Simulation summary

crystal & space group & system & theory & calculated smallest direct gap [eV] \\
\hline
ZrSnSe4 & Imm2 & sheet, 1 layer & hybrid DFT (HSE06) & 1.709 \\
In2HfCl2Br4(110) surface & C2/m, no. 12 & 11.7 Å thick film & hybrid DFT (HSE06) & 3.661 \\